crystal & space group & case & method & computed energy gap [eV] \\
\hline
ScTiIr & - & (001) film, about 8 Å thick (on the ordered crystal's own axes) & DFT-HSE06 & 0.00 \\
TiPt3 & I4/mmm & - & OFR2 & 0.00 \\
ScAg8Zn2 & C2/m & - & r2SCAN+SOC & 0.00 \\
MgCd3SeTe3 & Pm & - & DFT-HSE06 & 1.51 \\
Sc3UCo6Ge2 & P3m1 & - & PBEsol+SOC & 0.00 \\
Hf3N & R-3c & (10-10) surface, 8.0 Å thin film & DFT-r2SCAN & 0.00 \\
Au2Cu2Sn & P4/mbm & (100) surface, 3.5 Å thin film & DFT-PBEsol & 0.00 \\
Al6As5Se & C2/m & - & DFT-HSE06 & 0.00 \\